β-Si<sub>3</sub>N<sub>4</sub>(0001) with 6.0 OH/nm² and 6.0 NH/nm², reaction O-H* + MoCl5 → O-MoCl4* + HCl, surface cell area 1.50 nm² by rev-vdW-DF2//r2SCAN+rVV10 (remark: not checked against measurements; the slab has a lower form) -> overall reaction energy, separated reactants to separated products -0.28 eV
model SiOCH: methylated a-SiO<sub>2</sub>, 2.8 Si-CH<sub>3</sub> nm⁻², 1.4 OH nm⁻², reaction [C7H5O2]* + Ru(tmm)(CO)3 → [C7H5O2]Ru(tmm)(CO)2* + CO (Ru(tmm)(CO)3 = tricarbonyl(trimethylenemethane)ruthenium) at a full inhibitor layer of benzoic acid (bound by PhCOOH + OH* → C7H5O2* + H2O; 0.7 per nm²), 1.45 nm² surface unit cell, gas-phase pressure of 10 Pa by transition-state theory on rev-vdW-DF2//r2SCAN+rVV10 (remark: not checked against measurements; an unconfirmed saddle; one patch of a glass that a learned potential made; the slab may have a lower form; with estimated vibrations) -> lg(r<sub>net</sub> / s⁻¹) per site, competing pathways excluded, T = 150 °C -17.5, lg(r<sub>net</sub> / s⁻¹) per site, competing pathways excluded, T = 250 °C -14.3, lg(r<sub>net</sub> / s⁻¹) per site, competing pathways excluded, T = 350 °C -12.1
GaP [F-43m], Mn_Ga at the (111) intrinsic stacking fault, charge state -1 by r2SCAN (VASP) -> Bader charge on Mn at the site closest to the fault plane 1.0 e, distance from Mn on the site closest to the fault plane to its nearest P neighbor 2.407 angstrom, distance of the Mn atom from its nominal position when occupying the site nearest the fault plane 0.01 angstrom, Bader charge on Mn in the bulk-like region far from the fault 1.0 e, shortest nearest-neighbour distance d(Mn–P) at a site remote from the fault 2.397 angstrom, off-site shift Δr(Mn) at a site remote from the fault 0.01 angstrom
wurtzite ZnO [P63mc], Sb on Zn's site, in its lowest form at each charge by HSE06 (remark: not checked against measurements) -> shift of the defect formation energy on -1.5% hydrostatic volume change, q = +3, Fermi level pinned at the valence band maximum 264 meV, shift of the defect formation energy on +1.5% hydrostatic volume change, q = +3, Fermi level pinned at the valence band maximum -262 meV, formation enthalpy change of the defect in charge state +3 with -2% equibiaxial strain in the (001) plane, Fermi energy at the valence-band edge 554 meV, formation enthalpy change of the defect in charge state +3 with +2% equibiaxial strain in the (001) plane, Fermi energy at the valence-band edge -594 meV, strain-induced shift in formation energy for the lowest-energy defect orientation, uniaxial stress along [100], -1% strain, q = +3, E<sub>F</sub> = E<sub>VBM</sub> 130 meV, strain-induced shift in formation energy for the lowest-energy defect orientation, uniaxial stress along [100], +1% strain, q = +3, E<sub>F</sub> = E<sub>VBM</sub> -35 meV
ferroelectric orthorhombic HfO<sub>2</sub>, O self-interstitial, charge +1, spin 1/2, about C1 symmetry, nucleus: O with 3 Hf at 2.06 to 2.16 Å, 3.38 Å from the atom with the most spin by HSE06 (remark: this charge is never the stable one; the electron may be partly the host's own) -> smallest-magnitude principal value of the ¹⁷O hyperfine tensor -0.42 MHz, oxygen-17 hyperfine interaction tensor eigenvalue with the middle absolute value -0.46 MHz, ¹⁷O principal hyperfine coupling constant (largest in magnitude) -12.4 MHz, A<sub>iso</sub>^core(¹⁷O) 3.15 MHz
amorphous InGaZnO<sub>4</sub> with a surface OH concentration of 6.9 per nm², reaction O-H* + WF6 → O-WF5* + HF (first ligand exchange), 1.16 nm² supercell by rev-vdW-DF2//r2SCAN+rVV10 (remark: not checked against measurements; one patch of a glass that a learned potential made; other bonds change too) -> reactant adsorption energy (negative if bound) -1.36 eV, reaction energy ΔE, separated reactants → separated products -0.72 eV, reaction energy from separated reactants to adsorbed products, before desorption -1.47 eV, desorption energy of the volatile product 0.75 eV
GaN, As replacing Ga, net magnetization 1 μB (q = +1), 0 μB (q = 0) by HSE06 (remark: one charge is never the lowest (negative U); such values missed their lab check) -> E(q = +1, R<sub>eq</sub> of q = 0) − E(q = +1, R<sub>eq</sub> of q = +1) 1.33 eV, E(q = 0, R<sub>eq</sub> of q = +1) − E(q = 0, R<sub>eq</sub> of q = 0) 0.99 eV
monoclinic (P21/c) HfO2 with uncompensated vacancies on 4.69% of the O sites, stress-free, Hf32O61 cell by LDA (remark: not checked against measurements) -> computed bandgap (counting any defect levels) 0.80 eV
reaction AlH2(Me-amd)* → AlH(Me-amd)* + H* on Al/Ir-terminated IrAl(110), Me-amd: N,N'-dimethylacetamidinate by harmonic transition-state theory on optB88-vdW//rev-vdW-DF2 (remark: the same calculation in rev-vdW-DF2 missed its lab check on barriers; a bond is so stretched that an adsorbate may be little more than its pieces) -> log10(k<sub>f</sub>/s⁻¹) at 200 °C 11.8, log10(k<sub>f</sub>/s⁻¹) at 300 °C 12.1, log10(k<sub>f</sub>/s⁻¹) at 400 °C 12.3, log10 of the reverse rate constant in s⁻¹ at 300 °C, per site at unit coverages 10.0
bare Rh(111) surface, C atom (bonded to H and 2 C, and to Rh of the surface; one of 4 alike) of intact adsorbed benzotriazole, adsorbed at a surface density of 1.01 × 10¹⁴ per cm² by r2SCAN+rVV10 -> bonded C–H distance 1.09 angstrom, smallest bonded C–C distance 1.45 angstrom, length of the longest carbon–carbon bond 1.47 angstrom, C–Rh(surf) bond length 2.15 angstrom, height relative to the topmost heavy atom of the surface before adsorption 2.1 angstrom
Si–N bond cleavage by aqueous HF<sub>2</sub>⁻ in the silicon nitride cluster model SiF<sub>3</sub>-N(SiH<sub>3</sub>)<sub>2</sub>, plus 3 explicit H2O, etchant conc. 1 M, proceeding associatively by ωB97M-V/C-PCM//B3LYP-D4 (remark: this method missed its lab check; in ωB97M-V/SMD it lies below a neighboring minimum, so is no barrier from that side) -> Gibbs free energy difference ΔG at 25 °C of transition state 1 (Si-F formation accompanied by H transfer) with respect to the sum of the isolated reactants 31.4 kJ/mol
amorphous In-Ga-Zn-O (In:Ga:Zn = 2:1:1), Zn atom (bonded to 3 O; 3.81 Å from the defect) at an O vacancy (charge 0; the missing O was bonded to 3 In and 1 Zn; nearest metals Zn at 1.7 Å, In at 1.8 Å, In at 2.2 Å, In at 2.6 Å and Zn at 3.5 Å) by r²SCAN (remark: such values missed their lab check; a learned potential made the glass) -> electric quadrupole interaction constant C_Q(⁶⁷Zn) 56.8 MHz, electric field gradient asymmetry parameter 0.38
fragmentation of gaseous Ga(NCO)<sub>2</sub> into Ga(NCO) and NCO⁻ upon electron capture by ωB97M-V//ωB97X-D3(BJ) (remark: not checked against measurements) -> thermodynamic energy threshold E<sub>thr</sub> at 0 K -1.54 eV
amorphous In-Ga-Zn-O (In:Ga:Zn = 3:1:2), H atom (neighbours In at 1.79 Å (which has 5 O); nearest O at 2.85 and 2.90 Å) at an O vacancy holding one H (charge +1; as H on metal; the missing O was bonded to 3 In; nearest metals In at 2.0 Å, In at 2.3 Å, In at 2.5 Å, Zn at 3.6 Å and In at 3.7 Å) by LAK on r2SCAN geometries (remark: such values missed their lab check, which had only other elements; a learned potential made the glass) -> ²H C_Q 0.054 MHz, electric field gradient asymmetry parameter 0.08
missing O atom with H added, near the boundary of amorphous Al<sub>2</sub>O<sub>3</sub> on amorphous InGa<sub>3</sub>Zn<sub>2</sub>O<sub>8</sub>, d<sub>int</sub> = 4.9 Å (in a-InGa<sub>3</sub>Zn<sub>2</sub>O<sub>8</sub>, from interface #1) by HSE06 (remark: one site in one model; the passivant doesn't stay bonded at the defect; its depth differs with its charge) -> net spin polarization N↑ − N↓ in charge state +3 0.00 μB, H–O bond length, the shortest bond of the H atom, in charge state +3 1.007 angstrom, IAO charge of the H atom, charge state +3 0.35 e
wurtzite GaN alloyed with B at 8.33% of the cation sites, (0001)-oriented film at -3% biaxial strain, single Ga<sub>44</sub>B<sub>4</sub>N<sub>48</sub> special quasirandom structure by r²SCAN (remark: not checked against measurements) -> unit-cell dimension a 3.038 angstrom, c-axis length 5.180 angstrom
an extra Co atom in amorphous TiO2, charge +3, mean over cells by PBEsol on r2SCAN geometries (remark: not checked against measurements; a learned potential made the glass; an electronic state is unsure) -> migration energy barrier to a distance of 10 Å, referenced to the lowest site 2.03 eV
the gas-phase ion-pair formation e⁻ + GeOBr2 → GeBr2⁺ + O⁻ + e⁻ by B2GP-PLYP-D3(BJ)//ωB97X-D3(BJ) (remark: not checked against measurements) -> thermodynamic energy threshold E<sub>thr</sub> at 0 K 11.64 eV
gaseous TeEtF, name: ethylfluorotellurium by CCSD(T)//ωB97X-D3(BJ) (remark: not checked against measurements) -> vertical ionisation energy (VIE) 8.42 eV, adiabatic ionisation energy 8.35 eV, EA_v 0.24 eV, AEA 0.91 eV, E(neutral) − E(anion) at the anion's equilibrium geometry 1.80 eV
transition state for diffusion of H into the stepped Mo(321) surface, the most weakly bound atom of an adsorbed layer of 10.8 H atoms/nm² (6 per cell), with the others left on the surface, between its most stable site up to 2.15 Å deep and that 2.15 to 4.3 Å deep by rev-vdW-DF2 -> max. host atom displacement (combined effect of all H in the cell) 0.18 angstrom, total strain energy of the substrate in the simulation cell, arising from all its H atoms 0.55 eV
amorphous In-Ga-Zn-O (In:Ga:Zn = 2:1:2), Zn atom (neighbours O at 1.89, 2.00, 2.00 and 2.04 Å; H at 1.95 Å; nearest metal Zn at 2.96 Å; 1.95 Å from the defect) at interstitial H (charge 0; as H on metal; nearest metals Zn at 1.7 Å, Zn at 2.0 Å, In at 3.1 Å, Ga at 3.1 Å and Zn at 3.3 Å) by LAK on r2SCAN geometries (remark: a learned potential made the glass; the structure isn't a minimum in HSE06; the isotropic part lacks core polarization; this form is never the stable one in HSE06) -> isotropic part of the ⁶⁷Zn hyperfine interaction -29.3 MHz, principal ⁶⁷Zn hyperfine coupling constant of smallest magnitude -19.8 MHz, intermediate-magnitude principal component of the zinc-67 hyperfine interaction -29.9 MHz, ⁶⁷Zn hyperfine tensor eigenvalue of greatest magnitude -38.1 MHz
interstitial hydrogen at the (113)[1-10] Σ11 symmetric tilt grain boundary of fluorite NiSi<sub>2</sub>, A = 0.72 nm² per solute by RPBE (remark: not checked against measurements) -> change in ideal work of separation per segregant atom, Rice-Wang thermodynamic model, segregant remaining at its as-fractured site (negative if embrittling) -0.25 eV
substitutional N at the O site in a-InGaZnO with In:Ga:Zn = 2:1:3 by r²SCAN (remark: a learned potential made the glass; not checked against measurements, and a related check on crystals missed; the sites that gave a value needn't be typical) -> σ(ΔE<sub>rxn</sub>) over sites for filling V_O from ½N<sub>2</sub> (q = 0 → -1, E<sub>F</sub> = E<sub>C</sub>) 0.45 eV, σ(ΔE<sub>rxn</sub>) over sites for filling V_O from ½N<sub>2</sub> (q = +2 → -1, E<sub>F</sub> = E<sub>C</sub>) 0.63 eV
LuCu2Si2 [I4/mmm], r2SCAN structure by PBEsol + Boltzmann transport with a constant mean free path (remark: the same calculation in r2SCAN missed its lab check) -> apparent carrier conc. n<sub>Hall</sub> at 295 K (from magnitude of avg. R<sub>H</sub>) 1.87 ×10²² cm⁻³, Hall mobility per nanometre of carrier mean free path (T = 295 K) 1.96 cm²/(V s)
the aqueous reaction H2SO4 + Ga(OH)2(NHGa(OH)2(H2O))(H2O) → S(O)2(OH)(OGa(OH)2(H2O)) + Ga(OH)2(NH2)(H2O), undissociated molecules at 1 mol/L in pure water, no explicit solvent by ωB97M-V/C-PCM//B3LYP-D4 (remark: checked against only a few measurements) -> ΔG at 25 °C -44.1 kJ/mol
N vacancy with added 2 F near the interface of Al2O3 on GaN(0001), interface 1 (Al<sub>2</sub>O<sub>3</sub> on Ga-polar GaN(0001)), 1.5 Å into the GaN by HSE06 (remark: one site in one model) -> net spin polarization N↑ − N↓ in charge state +1 0.00 μB
gas-phase dissociative ionization e⁻ + ZrF2(NMe2)2 → ZrF(NMe2)2 + F⁺ + 2 e⁻ by ωB97M-V//ωB97X-D3(BJ) (remark: not checked against measurements) -> thermodynamic energy threshold E<sub>thr</sub> at 0 K 24.17 eV
gas-phase reaction BMe(NMe2)2 → B(NMe2)2 + Me by PBE0-D3(BJ) -> interatomic distance from boron to the carbon atom of the leaving ligand in the reactant 1.588 angstrom, cumulative Wiberg-Mayer bond order of the leaving ligand to the remaining fragment 0.98, relaxed bond stiffness (inverse compliance) of the bond being cleaved 347 N/m, net Bader charge on the leaving group in the reactant -0.67 e, ΔE<sub>elec</sub> for dissociation into unrelaxed fragments 477 kJ/mol
Cu<sub>2</sub>O(100) surface bearing 5.6 bridging OH groups per nm², representing the native oxide of copper, reaction [C2H5O]* + HfCl4 → Cl* + [C2H5O]HfCl3 at a full inhibitor layer of ethanol (bound by EtOH + OH* → C2H5O* + H2O; 5.6 per nm²), 1.43 nm² surface unit cell, gas-phase pressure of 10 Pa by transition-state theory on optB88-vdW//r2SCAN+rVV10 (remark: not checked against measurements; other bonds change too; the separated products may be too high; with estimated vibrations) -> lg(k<sub>des</sub>/s⁻¹) for gaseous product desorption, T = 250 °C 12.2
amorphous In-Ga-Zn oxide (In:Ga:Zn = 10:1:1), In atom (bonded to 5 O at 2.05 to 2.29 Å), defect-free, quenched sample 3 by LAK on r2SCAN geometries (remark: such values missed their lab check, which had only other elements; a learned potential made the glass; the sign means little, as η is near 1) -> ¹¹⁵In quadrupolar coupling constant C_Q -266 MHz
otherwise H-covered Si(110), reaction SiH4(g) → SiH3* + H* (dissociative adsorption) at two bonded surface atoms (bare Si and bare Si), 1.25 nm² cell by transition-state theory on RPBE//r2SCAN+rVV10 (remark: r2SCAN+rVV10 missed its lab check on barriers) -> log10 of the number of barrier crossings per second per free site from the gas at 1 Torr, 400 °C -1.6, log10 of the number of barrier crossings per second per free site from the gas at 1 Torr, 600 °C -0.6, log10 of the number of barrier crossings per second per free site from the gas at 1 Torr, 800 °C 0.1, log10 of the number of barrier crossings per second per free site from the gas at 1 Torr, 1000 °C 0.6
hcp Ru(0001) / 7.2 F atoms per nm² / CsCl-type RuAl(110) junction, bottom-up, matched 15:8 in-plane cells, ≤ 2% lattice strain, aligned close-packed directions by PBEsol + Landauer transport (remark: the same calculation in r2SCAN missed its lab check on sharp joins of pure metals; an idealized interface; its magnetic state is unsure; a lower structure may exist) -> RA of the spin-up channel alone 3.76 fΩ m², spin-down specific resistance 3.76 fΩ m²